Calculated properties

Formula & Symmetry & Case & Method & Remark & Result \\
\hline
amorphous In-Ga-Zn-O (In:Ga:Zn = 1:3:2) & - & Ga atom (bonded to 4 O at 1.83 to 1.87 Å) (the lower in coupling of 2 such), quenched, defect-free, sample ID 5 & HSE06 on r²SCAN geometries & such values missed their lab check; a learned potential made the glass & quadrupole coupling C_Q of ⁷¹Ga 10.6 MHz \\
ZrO$_{2}$ (polar orthorhombic Pca2₁) doped with Al on 6.25% of the cation sublattice and charge-balanced by vacancies on 1.56% of O sites & - & epitaxially strained to the (111) plane of the polar phase at +1% biaxial strain, in its own lowest-energy orientation, single Zr$_{30}$Al$_{2}$O$_{63}$ SQS & r²SCAN+rVV10 & not checked against measurements & energy relative to the polar Pca21 film 0.0 meV per formula unit \\
solid C16H48SSi8 (SMILES C[Si](C)(C)[Si]1([Si](C)(C)C)S[Si]([Si](C)(C)C)([Si](C)(C)C)[Si](C)(C)[Si]1(C)C) & - & crystal of discrete molecules packed in P2/c, 2 f.u. in the primitive cell & PBE0-D4//rev-vdW-DF2 & the same calculation in rev-vdW-DF2 missed its lab check on differences between like compounds & static sublimation energy (no vibrations) 115.4 kJ/mol; sublimation enthalpy at 298 K (estimated as the static energy minus 2RT) 110.4 kJ/mol; D4 dispersion part of the static sublimation energy 141.7 kJ/mol \\
gaseous Co(NH2)(CO)2 & - & - & PW6B95-D3(BJ)//ωB97X-D3(BJ) & the singlet is spin-contaminated, so the true gap may be twice this; a ground state's spin is unsure & energy of the singlet relative to the triplet 17.5 kJ/mol \\
the gas-phase dissociative ionization e⁻ + RuCl(CO) → Ru(CO)⁺ + Cl + 2 e⁻ & - & - & r²SCAN-D4//ωB97X-D3(BJ) & not checked against measurements; a ground state's spin is unsure & thermochemical threshold energy at 0 K 11.41 eV \\
uncharged aqueous species [Sb(NH$_{2}$OH)(OH)$_{3}$] & - & seesaw, singlet, ligand bound by 1 amine N, protonated at O on N; ligand, in any protonation state: hydroxylamine & B3LYP-D4/C-PCM with no outer waters & - & bond length from Sb to the ligand's amine N 2.630 Å; shortest bond length from Sb to hydroxide 2.023 Å; longest bond length from Sb to hydroxide 2.070 Å \\
gaseous RhH⁻ & - & doublet, anion of: rhodium monohydride & ωB97X-D3(BJ) & - & zero-point energy 0.116 eV; harmonic wavenumber 1873 cm-1 \\
amorphous InGaZnO$_{4}$ generated with a cooling rate of 270 K/ps & - & O atom (bonded to 4 In and 1 Zn at 2.11 to 2.52 Å), quenched, defect-free, sample ID 8 & HSE06 on r²SCAN geometries & such values missed their lab check; a learned potential made the glass & quadrupole coupling C_Q of ¹⁷O 4.23 MHz \\
Rh on W(100) in pseudomorphic registry & - & - & DFT-PBEsol & the same calculation in r2SCAN+rVV10 missed its lab check on wetting & energy per atom to add monolayer 1 from the unstrained bulk metal (negative if it wets) -1.22 eV; energy per atom to add monolayer 2 from the unstrained bulk metal 0.39 eV; energy per atom to add monolayer 3 from the unstrained bulk metal 0.30 eV; change in surface energy from the first monolayer, against the bulk metal -1.96 J/m²; binding energy per atom of the first monolayer against free atoms (positive if bound) 7.89 eV; energy per atom to bury the first monolayer under the substrate's top layer 1.71 eV \\
Al(CH$_{3}$)$_{2}$F* fragmentation step giving Al(CH$_{3}$)F* + CH$_{3}$* on an Rh(111) slab & - & - & harmonic transition-state theory on rev-vdW-DF2 & this method missed its lab check on barriers & log10 of the forward rate constant in s⁻¹ (200 °C) 12.2; log10 of the forward rate constant in s⁻¹ (300 °C) 12.2; log10 of the forward rate constant in s⁻¹ (400 °C) 12.2; log10 of the backward rate constant in s⁻¹ (300 °C, per site at unit coverages) 10.3; log10 of the reaction probability per collision from the gas (300 °C) 0.0 \\
the reaction MoO(NH3)(OH)* → MoO(NH3)* + OH* on Mo/N-terminated β-Mo2N(001) & - & - & r²SCAN+rVV10//rev-vdW-DF2 & this method puts whole depositions too far uphill & reaction energy (each species adsorbed separately) 1.07 eV \\
wurtzite Al0.75Sc0.25N with Mg on 8.33% of the cation sites and Hf on 8.33% of the cation sites & - & stress-free, one quasi-random Al28Sc12Hf4Mg4N48 cell & r²SCAN+rVV10 & not checked against measurements & lattice constant a 3.297 Å; lattice constant c 4.991 Å \\
monoclinic ZrO2 & P21/c & vacancy of O next to a vacancy of Zr, charge -3, spin 1/2, on the O site with 3 Zr at a mean 2.09 Å, about C1 symmetry, nucleus: Zr with 6 O at 2.05 to 2.27 Å, 3.43 Å from the atom with the most spin & r²SCAN on HSE06 geometries & hardly checked against measurements for such a metal; the orbital term is left out, and may be large; the isotropic part lacks core polarization; in a test radical the isotropic part was over 25% off the all-electron value & axial ⁹¹Zr hyperfine coupling b (A∥ = a + 2b) -11.7 MHz \\
pair of neutral Nb and Pd atoms in vacuum & - & lowest-energy electronic solution found, vs. two non-interacting atoms & scalar-relativistic CCSD(T) & not checked against measurements & interaction energy (1.2 Å apart) 71.65 eV; interaction energy (1.3 Å apart) 43.32 eV; interaction energy (1.4 Å apart) 25.53 eV; interaction energy (1.5 Å apart) 14.39 eV; interaction energy (1.6 Å apart) 7.436 eV; interaction energy (1.8 Å apart) 0.512 eV \\
TiO$_{2}$ (rutile phase, 8-f.u. supercell, 1 Ti replaced with Zr) & - & (110) film clamped to the lattice of IrO2, space group P1, the ideal rutile cell's axes a ≤ b, single domain at 0 K and fixed strain & DFT (LDA) & the same calculation in r2SCAN+rVV10 missed its lab check; for one orientation of the dopants; the cell is polar, so this may be a frozen ferroelectric's response; r2SCAN+rVV10 missed a lab check of how strain shifts anatase's soft mode; undoped rutile TiO2 comes out much too soft & polarization induced by 1 MV/cm (normal to the film, in the softer sense) 16.81 μC/cm²; energy density stored at 1 MV/cm (normal to the film, in the softer sense) 8.52 J/cm³ \\
gas-phase reaction InPh3 → InPh2 + Ph & - & - & a collision-limit estimate on CCSD(T)//PBE0-D3(BJ) & not checked against measurements & log10 of an upper bound on the high-pressure rate constant in s⁻¹ (200 °C) -14.7; log10 of an upper bound on the high-pressure rate constant in s⁻¹ (300 °C) -8.5; log10 of an upper bound on the high-pressure rate constant in s⁻¹ (400 °C) -4.2 \\